MgAu2ZnAl (P3m1), (11-20) surface, 8.9 Å film | PET-OMat-S (machine-learned potential) | γ_surf: 0.8 J m⁻²
NbRuGe (niobium ruthenium germanide) (P6̄m2), (112̄0) facet, 8.5 Å thick film | r2SCAN+D3(BJ)+SOC | γ_surf: 2.8 J m⁻²
intermetallic Mg₂RuGa(101̄0) (P6₃/mmc), 11.2 Å thick film | HSE06 hybrid DFT (remark: doubtful: it includes the strain energy of another functional's geometry) | γ_surf: 1.5 J m⁻²
CuInS2 (Pna21), (010) surface, 15.5 Å film | DFT-LDA (remark: doubtful: it includes the strain energy of another functional's geometry) | γ_surf: 0.6 J m⁻²
Zr₃GeO(110) (Cmcm), 13.4 Å thick film | r2SCAN meta-GGA | γ_surf: 1.9 J m⁻²
intermetallic BaCu₂In(112̄0) (R3̄m), 6.7 Å thick film | HISS+SOC (remark: doubtful: it includes the strain energy of another functional's geometry) | γ_surf: 0.8 J m⁻²
intermetallic InGa₃(100) (I4/mmm), 8.1 Å thick film | PET-OMat-S (machine-learned potential) | γ_surf: 0.4 J m⁻²
MgGa2 (P63/mmc), (0001) surface, 13.6 Å film | HISS (remark: doubtful: it includes the strain energy of another functional's geometry) | γ_surf: 1.5 J m⁻²
Sr6ZnBi2 (P-62m), (10-10) surface, 22.9 Å film | HSE12 (remark: doubtful: it includes the strain energy of another functional's geometry) | γ_surf: 0.4 J m⁻²
Sc2Au3In (P-3m1), (10-10) surface, 8.2 Å film | PET-OMat-S (machine-learned potential) | γ_surf: 1.0 J m⁻²
CsNa2F3 (Immm), (010) surface, 11.4 Å film | WC (remark: doubtful: it includes the strain energy of another functional's geometry) | γ_surf: 0.3 J m⁻²
Cd₃S₂Te(101̄0) (P6₃mc), 7.4 Å thick film | r2SCAN+rVV10 | γ_surf: 0.4 J m⁻²
Sc2Te3 (Fddd), (001) surface, 12.2 Å film | HSE06 hybrid DFT | γ_surf: 0.3 J m⁻²
CrMoAs2 (Pmc21), (010) surface, 12.5 Å film | HSE06 hybrid DFT (remark: doubtful: it includes the strain energy of another functional's geometry) | γ_surf: 2.4 J m⁻²
intermetallic Cu₃ZnAl₂(001) (Imma), 18.8 Å thick film | r2SCAN meta-GGA | γ_surf: 1.1 J m⁻²
Pb₃SnSe₄ (lead tin selenide) (P4/mmm), (110) facet, 6.1 Å thick film | DFT-LDA (remark: doubtful: it includes the strain energy of another functional's geometry) | γ_surf: 0.3 J m⁻²
intermetallic MgNbCo₂(110) (P4/mmm), 6.4 Å thick film | HSE06 hybrid DFT (remark: doubtful: it includes the strain energy of another functional's geometry) | γ_surf: 2.0 J m⁻²
intermetallic MgScZnIn(110) (F4̄3m), 21.6 Å thick film | r2SCAN meta-GGA | γ_surf: 0.9 J m⁻²
RbNaO (P4/nmm), (100) surface, 4.0 Å film | WC (remark: doubtful: it includes the strain energy of another functional's geometry) | γ_surf: 0.1 J m⁻²
Pb₄S₂SeTe(101̄0) (R3̄m), 3.7 Å thick film | MACE-MPA-0 (machine-learned potential) | γ_surf: 0.3 J m⁻²
intermetallic CaPt₂Ga₂(100) (P4/nmm), 6.1 Å thick film | vdW-DF3-opt2 (remark: doubtful: it includes the strain energy of another functional's geometry) | γ_surf: 1.2 J m⁻²
LiCl₂ (lithium chloride) (P1̄), (100) facet, 10.5 Å thick film | SG4 (remark: doubtful: it includes the strain energy of another functional's geometry) | γ_surf: 0.1 J m⁻²
RuRh2Pt (I4/mmm), (100) surface, 5.7 Å film | PET-OMat-S (machine-learned potential) | γ_surf: 2.5 J m⁻²
Y3ZnGa2 (P-3m1), (10-10) surface, 8.6 Å film | DFT (PBEsol) | γ_surf: 1.3 J m⁻²
intermetallic TiIrCoAl(110) (P4mm), 6.4 Å thick film | r2SCAN meta-GGA | γ_surf: 1.9 J m⁻²
intermetallic Co₄Pt₃(001) (I4/mmm), 12.5 Å thick film | r2SCAN+rVV10 (remark: doubtful: it includes the strain energy of another functional's geometry) | γ_surf: 2.2 J m⁻²
Pb₂CdS₃ (lead cadmium sulfide) (Immm), (001) facet, 18.2 Å thick film | HSE06 hybrid DFT (remark: doubtful: it includes the strain energy of another functional's geometry) | γ_surf: 0.3 J m⁻²
K₂SCl₄Br₂(101) (I4/m), 17.0 Å thick film | SevenNet-l3i5 (machine-learned potential) | γ_surf: 0.0 J m⁻²
TiGeO₄(100) (I4̄m2), 3.7 Å thick film | r2SCAN meta-GGA | γ_surf: 0.8 J m⁻²
Ta₂Ge (tantalum germanide) (I4/mcm), (101) facet, 4.0 Å thick film | HSE06 hybrid DFT (remark: doubtful: it includes the strain energy of another functional's geometry) | γ_surf: 2.2 J m⁻²
intermetallic Hf₄Ru₅Sn(110) (P4/mmm), 9.1 Å thick film | r2SCAN+SOC (remark: doubtful: it includes the strain energy of another functional's geometry) | γ_surf: 2.2 J m⁻²
intermetallic NbCo₂Cu(110) (Fm3̄m), 6.1 Å thick film | HSE06 hybrid DFT (remark: doubtful: it includes the strain energy of another functional's geometry) | γ_surf: 2.8 J m⁻²